At the r2SCAN+rVV10 level, a loss peak (mostly the scissor of OH2 bonded to La) in the infrared difference spectrum (after less before, reacting groups only, field normal to the surface, 20 cm-1 line width) of the step La-O-H* + HfCl4 → La-O-HfCl3* + HCl (earlier: LaCp3 binds at O-H and loses Cp as CpH, then H2O replaces the grafted group's Cp with OH, releasing CpH (twice)) on (101) surface of α-cristobalite SiO<sub>2</sub> with 4.9 Q³ silanols/nm² (cell covering 1.6 square nanometres) (remark: not checked against measurements; other bonds also changed, which the equation doesn't show; the product may have lower forms) shows an IR band strength lost per cell, taken as that of one line with the same peak amplitude of 36 km/mol.